Calculated properties

## orthorhombic CaS2Sn (Imma, #74)
LDA results
remark: doubtful: it includes the strain energy of another functional's geometry
ΔE_f: -1.55 eV/atom

## Mg2Co2Ga3 (C2/m)
r2SCAN results
ΔE_f: -0.16 eV/atom

## SrNiPdSi (R3m)
HSE06 results
remark: doubtful: it includes the strain energy of another functional's geometry
ΔE_f: -0.63 eV/atom

## trigonal ordered Rb0.5Na0.5PbBi (P3m1, #156)
PET-OMat-S (machine-learned potential) results
ΔE_f: -0.18 eV/atom